Calculated properties

| compound | system | theory | remark | result |
|---|---|---|---|---|
| a-InGaZnO4 at a low density of 5.24 g/cm³ | O atom (bonded to 2 In, 1 Ga and 1 Zn; 3.70 Å from the defect) at an O vacancy (charge 0; the missing O was bonded to 2 In and 1 Ga; nearest metals In at 2.4 Å, In at 2.5 Å, Ga at 3.1 Å, Ga at 3.4 Å and In at 3.5 Å) | r²SCAN | not checked against measurements; a learned potential made the glass; with the core hole its sign may differ | O 1s binding energy shift in the initial-state approximation, relative to the O mean in the pristine film 0.53 eV; change in the atom's initial-state O 1s binding energy on introducing the defect 0.01 eV |
| ferroelectric orthorhombic HfO2 | tantalum dopant on a hafnium site (Ta_Hf), most stable configuration of each charge state | DD-r2SCAN | not checked against measurements | trace of the relaxation volume tensor for q = -1, E_F at the VBM 2.0 Å³; V_rel (q = -1, E_F = CBM) 0.2 Å³ |
| Si | lithium interstitial (Li_i), charge +1, Td symmetry, atom: the defect's Li, with 10 Si as neighbours | HSE06 at r2SCAN's lattice | - | Einstein wavenumber ν̃_E in the stiffest direction with the remaining atoms held fixed (supercell of 64 sites, one k-point) 397 cm^-1 |
| silanol-terminated SiO2 (α-cristobalite, (101) face) with 4.9 single ≡Si–OH sites per nm² | surface O atom (bonded to H, and to O of the adsorbate; accepting an H bond from O, donating an H bond to O; 0.1 Å above the adsorbate-free surface's top heavy atom) beside reacted atomic O (turned into HO2 (with OH from the slab, on Si)), adsorbed at a surface density of 0.61 × 10¹⁴ per cm² | PBEsol ΔSCF on r2SCAN+rVV10 geometries | its lab check passed, but had no case like this; other products may be lower; less sure, as electrons probably drifted into a level that the hole pulls down | O 1s core-level binding energy (CLBE, from the surface's pre-adsorption vacuum level, aligned to one measured peak) 539.66 eV; O 1s chemical shift referenced to the substrate's own O 1s line 1.72 eV |
| elementary step *TaCl → *Ta + *Cl on the Si-terminated (10-12) surface of TaSi2 | - | rev-vdW-DF2 | this method missed its lab check | forward activation barrier from the adsorbed reactant 1.61 eV |
| CH3N* → CH2N* + H* on the Si-terminated Mo5Si3(110) surface | - | rev-vdW-DF2 | not checked against measurements | ΔE_rxn (species adsorbed separately) 0.28 eV |
| clean Mo(110) surface | bis(ethylbenzene)molybdenum adsorbed on a full inhibitor layer of butylphosphonic acid (bound by BuPO3H2 → PC4H10O3* + ½ H2; 5.9 per nm²), cell footprint 1.54 nm² | r2SCAN+rVV10 | not checked against measurements | adsorption energy for molecular (undissociated) adsorption, negative if favourable -0.52 eV |
| bare Ru(0001) | tricarbonyl(1,3-cyclohexadiene)ruthenium adsorbed on a full inhibitor layer of acetic acid (bound by AcOH → C2H3O2* + ½ H2; 7.6 per nm²), 1.57 nm² cell, gas at 10 Pa | transition-state theory on rev-vdW-DF2//r2SCAN+rVV10 | not checked against measurements; with estimated vibrations | log10 of the equilibrium fractional coverage by the intact molecule at 250 °C, ignoring reactions -11.3 |